Simulation summary

Q: What does DFT (PBEsol) give for VRh2 in I4/mmm (on the lattice of CrRh2)?
A: The K0 is 317 GPa.

Q: What does r2SCAN meta-GGA give for TaW7 in I4/mmm (remark: without LO-TO splitting)?
A: The ω_max(Γ) is 212 cm⁻¹.

Task: estimate the rVV10 result for C12H4N4S3 in Pna21 (at 3 GPa) (remark: without LO-TO splitting).
Answer: ω_max(Γ) 3162 cm⁻¹

Q: What does LDA+SOC give for manganese disulphide (MnS2) in P-3m1?
A: The net magnetic moment μ is 0.89 μ_B/atom.

Q: What does PET-OMat-S (machine-learned potential) give for Hg4SSe3 in Amm2?
A: The V/N is 29.8 Å^3/atom.

Q: What does EAM (force field) give for Co1 Fe1 Ni14 in Amm2 (remark: without LO-TO splitting)?
A: The ω_max(Γ) is 319 cm⁻¹.

Q: What does r2SCAN meta-GGA give for Rb2CdGeTe4 in I-42m?
A: The K0 is 18 GPa.

Q: What does r²SCAN+rVV10 give for Mo2 Nb1 Se2 Te4 in P3m1?
A: The V/N is 25.2 Å^3/atom.